DFT results

Compound & Symmetry & System & Theory & Remark & Defect formation enthalpy ΔH$_{f}$ [eV] \\
\hline
orthorhombic yttrium orthoaluminate & Imma & neutral O monovacancy (5-fold site), 40-atom supercell, referenced to the pure elements & DFT (PBEsol) & - & 6.63 \\
ZrTiPd2Si4 & Pm & neutral Pd interstitial, 32-atom cell, from the pure elements & PET-OMat-S (machine-learned potential) & doubtful: the cell, or its vacuum, may be too small for this result & -0.27 \\